Computed values

DFT-PBEsol run on Zr5NiSb3 (space group #193) finished: G-modulus = 72 GPa, Young's modulus (Y) = 182 GPa
DFT-r2SCAN run on YTi7Nb8C16 (space group #2) finished: G-modulus = 199 GPa, Young's modulus (Y) = 480 GPa
DFT (LDA) run on SrLaNi8B2 (space group P6/mmm) finished: G-modulus = 80 GPa, Young's modulus (Y) = 208 GPa
r2SCAN+rVV10 run on Gd3GaO (space group #221) finished: G-modulus = 51 GPa, Young's modulus (Y) = 128 GPa
DFT-r2SCAN run on Ga4As3N (space group #215) finished: G-modulus = 52 GPa, Young's modulus (Y) = 130 GPa
DFT-r2SCAN run on Ni5Ge (space group #67) finished: G-modulus = 81 GPa, Young's modulus (Y) = 216 GPa
DFT-r2SCAN run on D019 Ti3In (space group P63/mmc) finished: G-modulus = 49 GPa, Young's modulus (Y) = 130 GPa
DFT-r2SCAN run on 2H-SiC (space group #186) finished: G-modulus = 201 GPa, Young's modulus (Y) = 466 GPa; vs expt.: SiC (phase not stated): shear modulus 187 GPa (ceramic), Young's modulus 400 GPa (fibre)
DFT-PBEsol run on Zr3P (space group P42/n) finished: G-modulus = 69 GPa, Young's modulus (Y) = 177 GPa
r2SCAN+rVV10 run on KVO3 (space group #57) finished: G-modulus = 15 GPa, Young's modulus (Y) = 39 GPa
DFT-r2SCAN run on PrIrGe (space group #62) finished: G-modulus = 50 GPa, Young's modulus (Y) = 132 GPa
DFT-r2SCAN run on Ca3AlTi2Si3O14F (space group P-1) finished: G-modulus = 77 GPa, Young's modulus (Y) = 195 GPa